DFT results

r2SCAN predicts that PdAg2F5 (Immm) has a single-crystal elastic constant C44 of 4.2 GPa, a single-crystal elastic constant C55 of 11.6 GPa and a single-crystal elastic constant C66 of 9.0 GPa.

r2SCAN predicts that TaMoSi (P-62m) has a real dielectric function ε_1(633 nm) of 18 and an optical dielectric constant (imaginary part, 633 nm) of 31.

r2SCAN gives Zn7Mg2Ca3 (R-3m) a bulk modulus B_0 of 52 GPa.

r2SCAN gives PtNiCo4 (Pmmm) a μ_Ni of 0.83 μ_B and a μ_Pt of 0.38 μ_B.

r2SCAN predicts that YScMg (Cmcm) has an ε_2 at 0.5 eV excluding the intraband (Drude) term of 44, an ε_2 at 0.75 eV excluding the intraband (Drude) term of 37, an ε_2 at 1 eV excluding the intraband (Drude) term of 30, an ε_2 at 1.25 eV excluding the intraband (Drude) term of 24, an ε_2 at 1.5 eV excluding the intraband (Drude) term of 23 and an ε_2 at 2 eV excluding the intraband (Drude) term of 21.

r2SCAN+rVV10 predicts that C12H8Ag2N4 (C2/c) has a theoretical VBM–CBM gap of 2.66 eV.

HSE06 predicts that YTa3Se6 (P6322) has a theoretical E_g^dir of 1.25 eV, a theoretical band-gap energy (incl. SOC) of 0.64 eV and a theoretical E_g^dir (with SOC) of 0.95 eV.

r2SCAN predicts that PmRbF4 (Pnma) (remark: 4f levels left out) has a theoretical E_g^dir of 7.95 eV.

r2SCAN gives Ca2Bi2O7 (Imma) a bulk modulus divided by modulus of rigidity of 1.76, a longitudinal acoustic velocity of 5.73 km/s, a shear sound velocity of 3.26 km/s, a mean sound velocity v_m of 3.62 km/s, a T_D of 446 K and a lower limit of lattice thermal conductivity of 1.2 W m-1 K-1.

r2SCAN+rVV10 gives CsI2 (I4/mmm) a DOS effective mass m_d* of the conduction band of 1.8 m_0, an electron effective density of states (Nc) at room temperature of 6.2e+19 per cm³, a spacing of the two lowest CBs of 2.06 eV, an effective mass of a hole (m*_h) of 0.80 m_0, a hole DOS mass m_dh of 4.1 m_0 and an effective valence band density of states (300 K) of 2e+20 per cm³.

r2SCAN shifted to the HSE06 gap + spin-orbit coupling predicts that tetragonal Pb2CsCl5 has a refractive index perpendicular to the c axis at 589 nm of 2.14 and a RI at 589 nm (along c) of 2.06.

r2SCAN gives WCaON2 (P1) a first-neighbor distance r(W–N) of 1.79 Å, a first-neighbor distance r(W–O) of 1.87 Å and a first-neighbor distance r(Ca–O) of 2.27 Å.

r2SCAN predicts that In2Hf6N (Fm-3m) has an unscreened plasma energy of the conduction electrons of 2.14 eV, an energy of the lowest-lying plasmon of 14.88 eV, a solar absorptance of an opaque sample of 45 %, a fraction of daylight transmitted by a 10-nm-thick film of 27 % and an average interband contribution to Im(ε) in the 800–2500 nm range of 41.

r2SCAN gives LaRuAl11 (C2/m) a real dielectric function ε_1(633 nm) of -17 and an optical dielectric constant (imaginary part, 633 nm) of 31.

r2SCAN predicts that OsKRb2O4 (I4/mmm) has a cohesive energy with SOC of 4.20 eV per atom.

r2SCAN+rVV10 predicts that Bi2ZrSr (R-3m) has a total DOS at the Fermi energy calculated with SOC of 0.26 per eV per atom.